PET-MAD-S 1.6 (machine-learned potential) predicts that In3GaN3As in Pm has a polycrystalline shear modulus in the Voigt-Reuss-Hill approximation of 45.10 GPa, a Young's modulus (Voigt–Reuss–Hill average) of 118.9 GPa, a VRH Poisson's ratio of 0.318 and a HV (empirical estimate) of 6.810 GPa.

DFT-r2SCAN predicts that ordered GeTe0.25Se0.75 in No. 160 has a polycrystalline shear modulus in the Voigt-Reuss-Hill approximation of 20.39 GPa, a Young's modulus (Voigt–Reuss–Hill average) of 50.77 GPa, an elastic stiffness constant C11 of 88.36 GPa, an elastic stiffness constant C12 of 26.51 GPa, an elastic stiffness constant C13 of 25.06 GPa and an elastic stiffness constant C33 of 26.74 GPa.

MACE-MPA-0 (machine-learned potential) predicts that Ga2Te2Se in No. 9 has a polycrystalline shear modulus in the Voigt-Reuss-Hill approximation of 15.26 GPa, a Young's modulus (Voigt–Reuss–Hill average) of 37.96 GPa, a maximum zone-centre vibrational frequency of the computational cell of 238.7 1/cm, a VRH Poisson's ratio of 0.243, a longitudinal sound velocity vl (polycrystalline) of 2.982 km/s and a polycrystalline transverse sound velocity of 1.736 km/s.

PET-OMAD-S (machine-learned potential) gives La3SeS2 in No. 71 a polycrystalline shear modulus in the Voigt-Reuss-Hill approximation of 20.87 GPa, a Young's modulus (Voigt–Reuss–Hill average) of 56.30 GPa, a maximum zone-centre vibrational frequency of the computational cell of 241.6 1/cm, an excess enthalpy over a mechanical mixture of Fm-3m LaS and Fm-3m LaSe of 2.640 meV atom⁻¹, a VRH Poisson's ratio of 0.349 and a longitudinal sound velocity vl (polycrystalline) of 3.846 km/s.

SevenNet-0 (machine-learned potential) predicts that ordered CuGaSe1.5S0.5 in No. 139 has a polycrystalline shear modulus in the Voigt-Reuss-Hill approximation of 37.66 GPa, a Young's modulus (Voigt–Reuss–Hill average) of 97.74 GPa, a maximum zone-centre vibrational frequency of the computational cell of 159.9 1/cm, a VRH Poisson's ratio of 0.298, a longitudinal sound velocity vl (polycrystalline) of 4.631 km/s and a polycrystalline transverse sound velocity of 2.485 km/s.

PET-OMat-S (machine-learned potential) predicts that Ta2NbC3 in No. 12 has a polycrystalline shear modulus in the Voigt-Reuss-Hill approximation of 177.3 GPa and a Young's modulus (Voigt–Reuss–Hill average) of 445.0 GPa.

PET-OMat-S (machine-learned potential) predicts that PrCoMnSi2 in No. 119 has a polycrystalline shear modulus in the Voigt-Reuss-Hill approximation of 68.33 GPa, a Young's modulus (Voigt–Reuss–Hill average) of 169.4 GPa, an elastic stiffness constant C11 of 207.5 GPa, an elastic stiffness constant C12 of 66.89 GPa, an elastic stiffness constant C13 of 80.37 GPa and an elastic stiffness constant C33 of 126.4 GPa.

PET-OMat-S (machine-learned potential) predicts that YNi2Pt3 in Cmmm has a polycrystalline shear modulus in the Voigt-Reuss-Hill approximation of 65.87 GPa, a Young's modulus (Voigt–Reuss–Hill average) of 174.5 GPa, a maximum zone-centre vibrational frequency of the computational cell of 274.8 1/cm, an excess enthalpy over a mechanical mixture of P6/mmm YNi5 and P6/mmm YPt5 of -75.24 meV atom⁻¹, a VRH Poisson's ratio of 0.325 and a longitudinal sound velocity vl (polycrystalline) of 4.361 km/s.